DFT results

Er2(C2O4)(HPO3)2·4H2O (P-1)
functional: r²SCAN
Vzz at the C nucleus: 3.90 ×10²¹ V/m²
asymmetry parameter of the electric field gradient at C: 0.33
Vzz at the P nucleus: 2.49 ×10²¹ V/m²
asymmetry parameter of the electric field gradient at P: 0.92

NbCoAs (Pnma)
functional: r²SCAN
Vzz at the Nb nucleus: -3.74 ×10²¹ V/m²
asymmetry parameter of the electric field gradient at Nb: 0.99
magnitude of the Nb quadrupole coupling constant: 28.9 MHz
position of the highest-frequency peak in the niobium NQR spectrum: 4.42 MHz
Vzz at the Co nucleus: 1.42 ×10²¹ V/m²
asymmetry parameter of the electric field gradient at Co: 0.56

Ga4Ru5V (P4/mmm)
functional: r²SCAN
Vzz at the V nucleus: 1.87 ×10²¹ V/m²
asymmetry parameter of the electric field gradient at V: 0.00
magnitude of the V quadrupole coupling constant: 2.35 MHz
position of the highest-frequency peak in the vanadium NQR spectrum: 0.505 MHz

K3ReTeO8 (R3m)
functional: r²SCAN
Vzz at the Re nucleus: 0.167 ×10²¹ V/m²
asymmetry parameter of the electric field gradient at Re: 0.00
magnitude of the Re quadrupole coupling constant: 7.81 MHz
position of the highest-frequency peak in the rhenium NQR spectrum: 2.34 MHz
Vzz at the Te nucleus: -0.056 ×10²¹ V/m²
asymmetry parameter of the electric field gradient at Te: 0.00

InHg (R-3m)
functional: r²SCAN
Vzz at the In nucleus: -6.28 ×10²¹ V/m²
asymmetry parameter of the electric field gradient at In: 0.00
magnitude of the In quadrupole coupling constant: 117 MHz
position of the highest-frequency peak in the indium NQR spectrum: 19.5 MHz

AuLaSrO3 (Cmcm)
functional: r²SCAN
Vzz at the Sr nucleus: 5.19 ×10²¹ V/m²
asymmetry parameter of the electric field gradient at Sr: 0.03
magnitude of the Sr quadrupole coupling constant: 38.3 MHz
position of the highest-frequency peak in the strontium NQR spectrum: 6.38 MHz
Vzz at the La nucleus: 22.8 ×10²¹ V/m²
asymmetry parameter of the electric field gradient at La: 0.70

PtC6N4H12Cl2 (P-1)
functional: r²SCAN+rVV10
Vzz at the Cl nucleus: 22.1 ×10²¹ V/m²
asymmetry parameter of the electric field gradient at Cl: 0.13
magnitude of the Cl quadrupole coupling constant: 43.7 MHz
position of the highest-frequency peak in the chlorine NQR spectrum: 21.9 MHz

Au4YLa (P4/mmm)
functional: r²SCAN
Vzz at the La nucleus: -3.60 ×10²¹ V/m²
asymmetry parameter of the electric field gradient at La: 0.00
magnitude of the La quadrupole coupling constant: 17.9 MHz
position of the highest-frequency peak in the lanthanum NQR spectrum: 3.84 MHz
Vzz at the Y nucleus: -1.39 ×10²¹ V/m²
asymmetry parameter of the electric field gradient at Y: 0.00

SnY6Te3Se2 (C2/m)
functional: r²SCAN+rVV10
Vzz at the Se nucleus: 0.76 ×10²¹ V/m²
asymmetry parameter of the electric field gradient at Se: 0.26

Rb3HClF (P21/m)
functional: r²SCAN+rVV10
Vzz at the H nucleus: 0.016 ×10²¹ V/m²
asymmetry parameter of the electric field gradient at H: 0.60
magnitude of the H quadrupole coupling constant: 0.0011 MHz
position of the highest-frequency peak in the hydrogen NQR spectrum: 0.001 MHz
Vzz at the Cl nucleus: -0.28 ×10²¹ V/m²
asymmetry parameter of the electric field gradient at Cl: 0.14

CaScAl2 (P4/mmm)
functional: r²SCAN
Vzz at the Ca nucleus: -0.98 ×10²¹ V/m²
asymmetry parameter of the electric field gradient at Ca: 0.00
magnitude of the Ca quadrupole coupling constant: 0.968 MHz
position of the highest-frequency peak in the calcium NQR spectrum: 0.208 MHz
Vzz at the Sc nucleus: 1.99 ×10²¹ V/m²
asymmetry parameter of the electric field gradient at Sc: 0.00

BaMg2Pd3 (P6/mmm)
functional: r²SCAN
Vzz at the Ba nucleus: 4.74 ×10²¹ V/m²
asymmetry parameter of the electric field gradient at Ba: 0.00
magnitude of the Ba quadrupole coupling constant: 27.0 MHz
position of the highest-frequency peak in the barium NQR spectrum: 13.5 MHz
Vzz at the Mg nucleus: -2.13 ×10²¹ V/m²
asymmetry parameter of the electric field gradient at Mg: 0.00

Sr3Se2S (P-3m1)
functional: r²SCAN+rVV10
Vzz at the Se nucleus: 0.84 ×10²¹ V/m²
asymmetry parameter of the electric field gradient at Se: 0.00
Vzz at the S nucleus: -0.68 ×10²¹ V/m²
asymmetry parameter of the electric field gradient at S: 0.00
magnitude of the S quadrupole coupling constant: 1.15 MHz
position of the highest-frequency peak in the sulfur NQR spectrum: 0.574 MHz

Ag2MgSb (I4/mmm)
functional: r²SCAN
Vzz at the Mg nucleus: -0.24 ×10²¹ V/m²
asymmetry parameter of the electric field gradient at Mg: 0.00
magnitude of the Mg quadrupole coupling constant: 1.18 MHz
position of the highest-frequency peak in the magnesium NQR spectrum: 0.353 MHz
Vzz at the Ag nucleus: 1.17 ×10²¹ V/m²
asymmetry parameter of the electric field gradient at Ag: 0.00

AgTl2LiF8 (P-1)
functional: r²SCAN
Vzz at the Ag nucleus: 5.76 ×10²¹ V/m²
asymmetry parameter of the electric field gradient at Ag: 0.35

AlZnB (P-3m1)
functional: r²SCAN
Vzz at the Zn nucleus: -5.14 ×10²¹ V/m²
asymmetry parameter of the electric field gradient at Zn: 0.00
magnitude of the Zn quadrupole coupling constant: 15.2 MHz
position of the highest-frequency peak in the zinc NQR spectrum: 4.55 MHz
Vzz at the Al nucleus: -0.79 ×10²¹ V/m²
asymmetry parameter of the electric field gradient at Al: 0.00

VPt12Al3 (P4/mmm)
functional: r²SCAN
Vzz at the V nucleus: -2.51 ×10²¹ V/m²
asymmetry parameter of the electric field gradient at V: 0.00
magnitude of the V quadrupole coupling constant: 3.16 MHz
position of the highest-frequency peak in the vanadium NQR spectrum: 0.677 MHz

InTiHf2N (P4/mmm)
functional: r²SCAN
Vzz at the N nucleus: -2.10 ×10²¹ V/m²
asymmetry parameter of the electric field gradient at N: 0.00
magnitude of the N quadrupole coupling constant: 1.04 MHz
position of the highest-frequency peak in the nitrogen NQR spectrum: 0.780 MHz

Pd2ZnNa2O6 (C2/m)
functional: r²SCAN
Vzz at the Na nucleus: -0.87 ×10²¹ V/m²
asymmetry parameter of the electric field gradient at Na: 0.07
magnitude of the Na quadrupole coupling constant: 2.18 MHz
position of the highest-frequency peak in the sodium NQR spectrum: 1.09 MHz
Vzz at the Zn nucleus: 4.12 ×10²¹ V/m²
asymmetry parameter of the electric field gradient at Zn: 0.78

C14H14CdN2O5 (P-1)
functional: r²SCAN+rVV10
Vzz at the Cd nucleus: 6.38 ×10²¹ V/m²
asymmetry parameter of the electric field gradient at Cd: 0.18

SrBO3H (P21/c)
functional: r²SCAN
Vzz at the Sr nucleus: -4.92 ×10²¹ V/m²
asymmetry parameter of the electric field gradient at Sr: 0.29
magnitude of the Sr quadrupole coupling constant: 36.3 MHz
position of the highest-frequency peak in the strontium NQR spectrum: 6.00 MHz
Vzz at the H nucleus: 2.12 ×10²¹ V/m²
asymmetry parameter of the electric field gradient at H: 0.13

RhFe4W (F-43m)
functional: r²SCAN
Vzz at the W nucleus: 0.00 ×10²¹ V/m²
Vzz at the Fe nucleus: -5.09 ×10²¹ V/m²
asymmetry parameter of the electric field gradient at Fe: 0.00
Vzz at the Rh nucleus: 0.00 ×10²¹ V/m²

NOF (P212121)
functional: r²SCAN+rVV10
Vzz at the N nucleus: -12.7 ×10²¹ V/m²
asymmetry parameter of the electric field gradient at N: 0.11
magnitude of the N quadrupole coupling constant: 6.27 MHz
position of the highest-frequency peak in the nitrogen NQR spectrum: 4.87 MHz
Vzz at the O nucleus: -10.8 ×10²¹ V/m²
asymmetry parameter of the electric field gradient at O: 0.80

YAgSe2 (P212121)
functional: r²SCAN
Vzz at the Ag nucleus: 6.49 ×10²¹ V/m²
asymmetry parameter of the electric field gradient at Ag: 0.15
Vzz at the Y nucleus: -0.92 ×10²¹ V/m²
asymmetry parameter of the electric field gradient at Y: 0.95